Computed values

Au (gold), film, in (111) orientation,, around 12 angstroms thick, outermost gold swapped out for platinum; LDA+SOC (remark: doubtful); density of states within about 0.2 eV of the Fermi energy 0.627 states/eV per atom
orthorhombic NiSi (nickel monosilicide) (Pmmn), (010) surface plane, 9.8-Å-thick slab; DFT (PBEsol); density of states within about 0.2 eV of the Fermi energy 0.360 states/eV per atom
(0001) lonsdaleite-type tin surface, slab thickness 15.4 Å, H-passivated; DFT-LDA; density of states within about 0.2 eV of the Fermi energy 0.028 states/eV per atom
TaSi2, (0001) film, about 9 Å thick; DFT (PBEsol); density of states within about 0.2 eV of the Fermi energy 0.735 states/eV per atom
(001) orthorhombic CaBi2 surface (Cmcm), 6.8-Å-thick slab; DFT (PBEsol); density of states within about 0.2 eV of the Fermi energy 0.962 states/eV per atom
(110) CaF2-type cobalt disilicide surface, 5.6-Å-thick slab; DFT (PBEsol); density of states within about 0.2 eV of the Fermi energy 0.490 states/eV per atom
orthorhombic Ta2WSi6 (C222); r2SCAN meta-GGA; density of states within about 0.2 eV of the Fermi energy 0.263 states/eV per atom
Ti3Pb (P63/mmc), (0001) surface, 4.7 Å film; DFT-LDA; density of states within about 0.2 eV of the Fermi energy 1.979 states/eV per atom
(110) tetragonal MoNi4 surface (I4/m), 8.1-Å-thick slab; vdW-DF2; density of states within about 0.2 eV of the Fermi energy 1.378 states/eV per atom
NbH, (001) film, about 8 Å thick, with F for the outermost H; optB88-vdW; density of states within about 0.2 eV of the Fermi energy 1.079 states/eV per atom
trigonal VPt3Se8 (P-3m1), 2D sheet, thickness of 2 layers; PW91; density of states within about 0.2 eV of the Fermi energy 0.343 states/eV per atom; spin polarization ratio near the Fermi energy 71.03 %; maximum spin magnetic moment on a single atom 1.428 Bohr magnetons
(0001) C40 niobium disilicide surface, 4.4-Å-thick slab; DFT (PBEsol); density of states within about 0.2 eV of the Fermi energy 0.561 states/eV per atom